DFT results

compound	symmetry	system	functional	elastic stiffness c33 [GPa]	elastic stiffness c44 [GPa]	Poisson's ratio ν_H in the Hill approximation
KLaCl4	P4/mmm	on the lattice of KLaBr4	DFT-HSE06	20.07	2.70	0.250